Within DFT-r2SCAN, SrCoGe3 (Cmmm) is found to have a magnetic moment per atom of 0.00 μB/atom.
Within DFT-r2SCAN, RhCu3 (C2/m) is found to have a magnetic moment per atom of 0.00 μB/atom.
triclinic magnesium iron fluoride MgFeF$_6$ (P$\bar{1}$) was studied in r²SCAN+U, where its magnetic moment per atom equals 0.00 μB/atom.
Within DFT-r2SCAN, tetragonal iron silicide Fe$_4$Si (I4/m) is found to have a magnetic moment per atom of 2.01 μB/atom.
Li2MnInS4 (P2/m) was studied in DFT-r2SCAN, where its magnetic moment per atom equals 0.50 μB/atom.
Fe2Sc2O7 (Fd-3m) was studied in r²SCAN+U, where its magnetic moment per atom equals 0.73 μB/atom.
Within DFT-r2SCAN, V4CNS2 (P-3m1) is found to have a magnetic moment per atom of 0.00 μB/atom.
La8Co2Ag3 (C2/m) was studied in DFT-r2SCAN, where its magnetic moment per atom equals 0.05 μB/atom.
Within DFT-r2SCAN, trigonal calcium rhodium iridium oxide CaRhIrO$_6$ (P$\bar{3}$1c) is found to have a magnetic moment per atom of 0.00 μB/atom.
Within r²SCAN+U, KPuF4 (P4/mmm) is found to have a magnetic moment per atom of 0.00 μB/atom.
Zr3CoSi2 (Pnma) was studied in DFT-r2SCAN, where its magnetic moment per atom equals 0.00 μB/atom.
Within r²SCAN+rVV10, orthorhombic barium chromium telluride BaCrTe$_3$ (Pbcm) is found to have a magnetic moment per atom of 0.65 μB/atom.
Within DFT-r2SCAN, YVPd6 (P4/mmm) is found to have a magnetic moment per atom of 0.00 μB/atom.
monoclinic rubidium barium ruthenium oxide Rb$_3$Ba$_2$RuO$_6$ (C2/m) was studied in DFT-r2SCAN, where its magnetic moment per atom equals 0.00 μB/atom.
Within DFT-r2SCAN, LiReF6 (R-3) is found to have a magnetic moment per atom of 0.25 μB/atom.
cubic Mn-Cu-Au compound MnCuAu$_2$ (Fm$\bar{3}$m) was studied in DFT-r2SCAN, where its magnetic moment per atom equals 0.00 μB/atom.
Within r²SCAN+U, trigonal magnesium titanium oxide Mg$_2$Ti$_4$O$_9$ (P$\bar{3}$c1) is found to have a magnetic moment per atom of 0.13 μB/atom.
Within DFT-r2SCAN, monoclinic sodium thallium ruthenium oxide Na$_2$Tl$_3$RuO$_6$ (C2/m) is found to have a magnetic moment per atom of 0.10 μB/atom.
hexagonal Sc$_{10}$Ge$_3$Te$_3$ (P$\bar{6}$2m) was studied in DFT-r2SCAN, where its magnetic moment per atom equals 0.20 μB/atom.
orthorhombic yttrium manganese indium sulfide YMnInS$_3$ (Pnma) was studied in r²SCAN+rVV10, where its magnetic moment per atom equals 0.00 μB/atom.
Within r²SCAN+U, Co3OF5 (Amm2) is found to have a magnetic moment per atom of 0.11 μB/atom.
monoclinic SrCaYRuO$_6$ (Pc) was studied in DFT-r2SCAN, where its magnetic moment per atom equals 0.00 μB/atom.
orthorhombic NiVO(PO$_4$)$_2$ (Pnma) was studied in r²SCAN+U, where its magnetic moment per atom equals 0.00 μB/atom.
monoclinic V(SO$_4$)$_2$ (C2/m) was studied in r²SCAN+U+rVV10, where its magnetic moment per atom equals 0.09 μB/atom.